First-principles data

monoclinic Hf4ZrTi3O4 in #8 / MACE-MPA-0 (machine-learned potential) / bulk modulus B: 175 GPa
Ba3Sr3Sn2O2 in R-3m / r2SCAN / bulk modulus B: 44 GPa